DFT results

Crystal	Symmetry	Functional	Remark	Effective mass of electrons [m_e]
Tl<sub>2</sub>TeS<sub>4</sub>	I4/m, No. 87	mBJ	-	0.50
Ga<sub>3</sub>Sc<sub>5</sub>N<sub>8</sub>	P4mm, No. 99	r2SCAN	doubtful	0.30
KPS	P2<sub>1</sub>/m, No. 11	optPBE-vdW	-	0.40
ZnLi<sub>2</sub>GeTe<sub>4</sub>	I-4, No. 82	r2SCAN	doubtful	0.61
Zn<sub>4</sub>MgO<sub>5</sub>	R-3m, No. 166	optB86b-vdW+U	-	0.24
Ge<sub>2</sub>Bi<sub>2</sub>S<sub>5</sub>	P-3m1, No. 164	HSE06	-	0.23
AgBa<sub>2</sub>N	R3m, No. 160	r2SCAN	-	0.27
AlB<sub>4</sub>N<sub>5</sub>	Imm2, No. 44	TASK	-	0.38
GaAlY<sub>4</sub>N<sub>6</sub>	C2/m, No. 12	PBEsol	-	0.31
Ca2Li2SeTeF2	P4mm	vdW-DF	-	0.38
HfSiGe2O8	Pmmm	r2SCAN+rVV10	-	0.39
NbScO<sub>4</sub>	Pnc2, No. 30	PBEsol	-	2.25